Simulation summary

ZrF4 in Ccce, sheet, 1 layer
functional: r2SCAN+D3(BJ)
hole conductivity effective mass (directional harmonic mean): 1.935 m0

HgMg2Se2Te in P3m1
functional: r2SCAN+D3(BJ)
hole conductivity effective mass (directional harmonic mean): 0.239 m0

BaSr3O8 in Immm
functional: DFT (PBEsol)
hole conductivity effective mass (directional harmonic mean): 2.458 m0
highest Γ-point phonon frequency of the simulation cell: 934.5 cm^-1

BiSeI in P2_1/m, 2D sheet, 2 monolayers
functional: DFT-LDA
hole conductivity effective mass (directional harmonic mean): 1.350 m0

AgAl3AsPTe2 in I2_12_12_1
functional: HSE06 hybrid DFT
hole conductivity effective mass (directional harmonic mean): 0.634 m0
ΔH_mix relative to AgAl3As2Te2 (P-4m2) and AgAl3P2Te2 (P-4m2): 0.735 meV atom⁻¹

Bi3Sb3S4Te5 in P1, 2D sheet, 2 monolayers
functional: DFT-LDA
remark: doubtful: the gap is so narrow that the bands may be inverted
hole conductivity effective mass (directional harmonic mean): 1.033 m0

Al2MnWO8 in Cmmm
functional: AM05
remark: doubtful: the gap is so narrow that the bands may be inverted
hole conductivity effective mass (directional harmonic mean): 1.743 m0

Ti2Pt2S6TeSe in P1
functional: HSE06+D3(BJ)
hole conductivity effective mass (directional harmonic mean): 0.624 m0